We ran ωB97X-D3(BJ) on the transition state of the gas-phase ligand exchange Pt(CH3)3Cp + Zn(C2H5)2 → Pt(C2H5)(CH3)2Cp + Zn(C2H5)(CH3) (step 2 of 2 on the singlet surface) and found that its imaginary frequency ν‡ (absolute value) is 90 cm^-1, its r(Pt–Zn) for the extra bond linking the two reactants is 2.56 Å, its Mayer bond order of the extra platinum–zinc bond connecting the two reactant fragments is 0.20, its r(C–Zn) for the extra bond linking the two reactants is 2.70 Å, its Mayer bond order of the extra carbon–zinc bond connecting the two reactant fragments is 0.14 and its sum of Hirshfeld atomic charges Σq over the fragment from reactant 1 is 0.01 e.
We ran ωB97X-D3(BJ) on the transition state of the gas-phase reaction Ru(C2H5)Cp(CO)2 + SiH3OH → Ru(OSiH3)Cp(CO)2 + C2H6 (singlet path, step 1 of 2; second reactant: a molecular model of a lone silanol, in its smallest model; surface modeled: silica) and found that its imaginary frequency ν‡ (absolute value) is 495 cm^-1, its r(Ru–H) for the extra bond linking the two reactants is 1.93 Å, its Mayer bond order of the extra ruthenium–hydrogen bond connecting the two reactant fragments is 0.17 and its sum of Hirshfeld atomic charges Σq over the fragment from reactant 1 is 0.53 e.
When the second transition state in the aqueous cleavage of the Hf-O bond of HfF3-OSi(OH)3 (a cluster model of a silicate of Hf) by H2O2 (keeping its O-O bond) (3 further explicit waters, etchant at 1 mol/L, a path on which the metal first binds the new group; at this point: 2 H transfers) is calculated with B3LYP-D4/C-PCM, the imaginary frequency (absolute value) is 302 cm^-1.
When the transition state for the gas-phase protolysis reaction GeH3OH + H2O → GeH2(OH)2 + H2 (singlet pathway) is calculated with ωB97X-D3(BJ), the imaginary frequency ν‡ (absolute value) is 1299 cm^-1, the r(Ge–H) for the extra bond linking the two reactants is 2.00 Å, the Mayer bond order of the extra germanium–hydrogen bond connecting the two reactant fragments is 0.15 and the sum of Hirshfeld atomic charges Σq over the fragment from reactant 1 is -0.04 e.